First-principles data

Mo6ThRb8O24 in C2/c by r2SCAN -> energy above the convex hull 0.0 meV/atom, cohesive energy Ec 5.34 eV atom⁻¹, ρ 4.39 g/cm3, SOC-corrected formation energy -2.418 eV atom⁻¹; vs measured: Mo6ThRb8O24 (monoclinic): density = 4.41 g/cm³ (single crystal)